Simulation summary

formula  symmetry  system  method  remark  result
Nb2Ti2CN  Pm  on the lattice of Hf2Ti2CN  HSE06  -  calculated energy band gap 0.00 eV
PtTiNb2S8  P3m1  -1.2% biaxial strain in the (0001) plane  HSE06+D3(BJ)  -  calculated energy band gap 0.00 eV
Sc6Ga2C  Fm-3m  -  SCAN  doubtful: the average over energy may be far from the value at the Fermi level itself, and can even change the other way  electronic density of states near the Fermi level (within about 0.2 eV) 0.845 states/eV per atom
Pb2SSe  C2/m  -  PET-OMAD-S (machine-learned potential)  -  lowest optical-branch frequency at the BZ center (negative for an imaginary mode) 36.23 cm⁻¹
Hf2SnSe6  P-3m1  -  r²SCAN+D3(BJ)  without LO-TO splitting  highest-frequency Γ mode without LO–TO splitting 266 cm⁻¹
KRb3Br2Cl2F4  Amm2  -  r2SCAN  -  largest normal-mode wavenumber at the simulation cell's Brillouin-zone center 360.4 cm⁻¹; E_mix (ref. KRb3Cl4F4 and KRb3Br4F4, both Amm2) -6.063 meV per atom
Ba2Br5  Ibam  -  PBEsol  without LO-TO splitting  highest-frequency Γ mode without LO–TO splitting 156 cm⁻¹
In6AsSb5  Pmm2  -  PET-MAD-S 1.6 (machine-learned potential)  -  enthalpy of formation -0.25 eV per atom